Simulation summary

TlPbI3 (space group Cmcm) by r2SCANh → formation energy -0.8 eV per atom